{"compound": "AlGaO₃", "space_group": "Cm", "method": "LDA", "volume per atom [A^3/atom]": 10}
{"compound": "PtS₄Se₄Sn₂Zr", "system": "2D sheet", "method": "r2SCAN", "CBM depth below vacuum [eV]": 5.4}
{"compound": "PbSn2C3", "space_group": "P3m1", "system": "In substituting for Sn (site 2 of 2), 1 in 8", "method": "WC", "remark": "doubtful: it includes the strain energy of another functional's geometry", "energy of substitution [eV]": 0.9}
{"compound": "Hg₃SSe₃Te₂Zn₃", "space_group": "P31m", "method": "LDA", "remark": "doubtful: it includes the strain energy of another functional's geometry", "formation enthalpy [eV per atom]": -0.3}
{"compound": "L11 CuNi", "system": "neutral vacant nickel site, 32-atom cell", "method": "PBEsol", "maximum site-projected spin moment [Bohr magnetons]": 0.230}
{"compound": "GeSe₆Sn₂", "space_group": "C2/m", "system": "2D sheet, 1 layer", "method": "SevenNet-0+D3(BJ) (machine-learned potential)", "formation enthalpy [eV per atom]": -0.3}
{"compound": "Ni2CuAl3", "space_group": "P4mm", "system": "neutral Cu-on-Al antisite (next to 8 Al, 1 Cu and 5 Ni), 24-atom cell", "method": "PBEsol", "density of states within about 0.4 eV of the Fermi energy [states/eV per atom]": 0.364}
{"compound": "ClCu₂I (010) surface", "space_group": "Pmc2₁", "system": "21.0 Å film", "method": "PBE+D3(BJ)", "valence band maximum below the vacuum level [eV]": 4.2}
{"compound": "monoclinic tungsten(VI) oxide", "space_group": "P2₁/c", "system": "neutral vacant tungsten site (site 1 of 2), 32-atom cell", "method": "HSE06", "remark": "doubtful", "calculated widest band gap in the vicinity of the Fermi level [eV]": 1.569, "experimental value": "WO3 (P21/c): band gap = 2.8 eV (n-type)"}
{"compound": "LiNaSb₂Se₄ (010) surface", "space_group": "Cm", "system": "5.7 Å film", "method": "LDA", "CBM depth below vacuum [eV]": 4.6}
{"compound": "O₈SiSn₂Ti", "space_group": "P3m1", "method": "PBE", "remark": "doubtful: it includes the strain energy of another functional's geometry", "formation enthalpy [eV per atom]": -1.9}
{"compound": "B₄ThW", "space_group": "Cmmm", "method": "revTPSS", "remark": "doubtful: it includes the strain energy of another functional's geometry", "formation enthalpy [eV per atom]": -0.6}
{"compound": "AlCl₆Ga", "space_group": "C2", "method": "PBEsol+D3", "directional harmonic mean hole mass ⟨1/m_h*⟩⁻¹ [m₀]": 1.504}
{"compound": "AlAs₃BGa", "space_group": "P3m1", "system": "neutral vacant gallium site, 24-atom cell", "method": "HSEsol", "remark": "doubtful: the moment doesn't fit the electron count, so bands are partly filled on this k-mesh", "calculated ε(lowest unoccupied) − ε(highest occupied) [eV]": 0.000, "net spin magnetic moment per cell [Bohr magnetons]": 1.499, "maximum site-projected spin moment [Bohr magnetons]": 0.357}
{"compound": "Al₂CuRu (110) surface", "space_group": "P4/mmm", "system": "4.3 Å film", "method": "BLYP", "density of states within about 0.2 eV of the Fermi energy [states/eV per atom]": 0.604}
{"compound": "FeMnNiPt", "space_group": "R3m", "method": "MACE-MPA-0 (machine-learned potential)", "remark": "not the ground state", "formation enthalpy [eV per atom]": 0.0}
{"compound": "Hf₂O₁₆SnTi₄Zr", "space_group": "C2", "method": "PBE", "volume per atom [A^3/atom]": 11}
{"compound": "NiPtSi₂Ti₂", "space_group": "P2₁/m", "method": "PBEsol", "density of states within about 0.4 eV of the Fermi energy [states/eV per atom]": 0.509}
{"compound": "GaIn₄Sb₅", "space_group": "R3m", "method": "PET-OMAD-S (machine-learned potential)", "c44 [GPa]": 18.69, "ν_H": 0.284, "empirically estimated Vickers hardness [GPa]": 3.196}
{"compound": "Sb₂SrZn₂", "space_group": "P3̄m1", "system": "neutral vacant antimony site, 30-atom cell", "method": "PBEsol", "density of states within about 0.4 eV of the Fermi energy [states/eV per atom]": 0.140}
{"compound": "BaHfO₆PbZr", "space_group": "Pmmm", "method": "PBEsol", "remark": "doubtful", "directional harmonic mean hole mass ⟨1/m_h*⟩⁻¹ [m₀]": 1.633}
{"compound": "BiS₃Sb", "system": "2D sheet", "method": "PBEsol+D3(BJ)", "calculated bandgap [eV]": 0.6}
{"compound": "Al₂GaN₃", "space_group": "Cmc2₁", "method": "MACE-MPA-0 (machine-learned potential)", "bulk elastic modulus [GPa]": 175}
{"compound": "HfNbSe₄", "space_group": "P2/m", "system": "2D sheet, 1 layer", "method": "r2SCAN", "remark": "doubtful", "density of states within about 0.2 eV of the Fermi energy [states/eV per atom]": 0.420}